Computed values

1. tetragonal CuMn₂Ni₅ (space group I4/mmm): PBEsol+DMFT largest lasting moment of a d shell in the paramagnet 3.494 μB, largest instantaneous moment of a d shell 3.658 μB
2. cubic Cu₃MoS₄ (space group P4̄3m): PBEsol+DMFT largest lasting moment of a d shell in the paramagnet 0.660 μB, largest instantaneous moment of a d shell 1.807 μB, mass enhancement of the quasiparticles 1.389
3. tetragonal InSc₂Ti (space group P4/mmm): PBEsol+DMFT largest lasting moment of a d shell in the paramagnet 0.372 μB, largest instantaneous moment of a d shell 1.727 μB, mass enhancement of the quasiparticles 1.155
4. orthorhombic La₂NiP (space group Pnma): PBEsol+DMFT largest lasting moment of a d shell in the paramagnet 0.061 μB, largest instantaneous moment of a d shell 1.024 μB, mass enhancement of the quasiparticles 1.097
5. monoclinic Br₂Mn (space group C2/m): PBEsol+DMFT largest lasting moment of a d shell in the paramagnet 4.877 μB, largest instantaneous moment of a d shell 4.889 μB
6. tetragonal Al₅Mn₄Ni (space group P4/mmm): PBEsol+DMFT largest lasting moment of a d shell in the paramagnet 2.265 μB, largest instantaneous moment of a d shell 2.764 μB
7. tetragonal MnN (space group I4/mmm), +1% biaxial strain parallel to (100): PBEsol+DMFT largest lasting moment of a d shell in the paramagnet 3.389 μB, largest instantaneous moment of a d shell 3.623 μB
8. hexagonal CoNi₅ (space group P6̄2m), -2% biaxial strain parallel to (0001): PBEsol+DMFT largest lasting moment of a d shell in the paramagnet 1.207 μB, largest instantaneous moment of a d shell 1.726 μB, mass enhancement of the quasiparticles 2.374